DFT results

Compound, Space group, Method, Compression modulus [GPa]
AuInS2, P3m1, PET-MAD-S 1.6 (machine-learned potential), 48